First-principles data

Q: What does ωB97X-D3(BJ) give for the product complex of the gas-phase protolysis Pt(CH3)3Cp + CH3C(O)OH → Pt(CH3C(O)O)(CH3)2Cp + CH4 (singlet)?
A: The Pt-C distance (bond that the reaction breaks) is 4.01 Å, the Pt-C Mayer bond order (bond that the reaction breaks) is 0.03, the H-O distance (bond that the reaction breaks) is 2.46 Å, the H-O Mayer bond order (bond that the reaction breaks) is 0.00, the Pt-O distance (bond that the reaction forms) is 2.03 Å and the Pt-O Mayer bond order (bond that the reaction forms) is 0.63.

Task: estimate the ωB97X-D3(BJ) result for the transition state of the gas-phase ligand exchange Pt(CH3)2(cod) + SiH2Cl2 → PtH(CH3)(cod) + SiHCl2CH3 (singlet path, step 1 of 2; cod: 1,5-cyclooctadiene).
Answer: Pt-C distance (bond that the reaction breaks) 2.14 Å, Pt-C Mayer bond order (bond that the reaction breaks) 0.88, Si-H distance (bond that the reaction breaks) 1.56 Å, Si-H Mayer bond order (bond that the reaction breaks) 0.74, Pt-H distance (bond that the reaction forms) 1.82 Å and Pt-H Mayer bond order (bond that the reaction forms) 0.21

Q: What does ωB97X-D3(BJ) give for the reactant-side complex (gas-phase protolysis, Pt(CH$_{3}$O)(CH$_{3}$)(CO)$_{2}$ + CH$_{3}$OH → Pt(CH$_{3}$O)$_{2}$(CO)$_{2}$ + CH$_{4}$) (singlet)?
A: The Pt-C distance (bond that the reaction breaks) is 2.06 Å, the Pt-C Mayer bond order (bond that the reaction breaks) is 0.91, the H-O distance (bond that the reaction breaks) is 0.98 Å, the H-O Mayer bond order (bond that the reaction breaks) is 0.93, the Pt-O distance (bond that the reaction forms) is 3.47 Å and the Pt-O Mayer bond order (bond that the reaction forms) is 0.02.

Q: What does ωB97X-D3(BJ) give for the transition state of the gas-phase protolysis Pt(CH3)2(CO)2 + CH3OH → Pt(CH3O)(CH3)(CO)2 + CH4 (singlet path)?
A: The Pt-C distance (breaking bond) is 2.43 Å, the Pt-C Mayer bond order (breaking bond) is 0.40, the H-O distance (breaking bond) is 1.27 Å, the H-O Mayer bond order (breaking bond) is 0.38, the Pt-O distance (forming bond) is 2.28 Å and the Pt-O Mayer bond order (forming bond) is 0.26.